DFT results

Compound & Symmetry & Method & Remark & Mixing energy relative to ThNF and ThNCl in the R$\bar{3}$m structure [meV per atom] \\
\hline
Cl1 F1 N2 Th2 & R3m & r²SCAN+SOC & doubtful: it includes the strain energy of another functional's geometry & 18.62 \\